Compound  Case  Method  Remark  q_Si (IAO, ground state) [e]
HfO₂-covered Si(001)  Si atom (bonded to 1 H at 1.49 Å, 1 O at 1.64 Å and 2 Si at 2.32 to 2.33 Å; 0.6 Å into the Si from the interface) in a stack  HSE06  one small model of the interface  0.69